DD-PBE0 on HSE06 geometries gives a Ti interstitial defect (Ti_i) in cubic gallium monoarsenide (defect charge +2, total spin 1, approximate point group C3v) a net spin on all the As atoms of 0.29 electrons, a net spin on all the Ga atoms of 0.18 electrons and a net spin on all the Ti atoms of 1.53 electrons.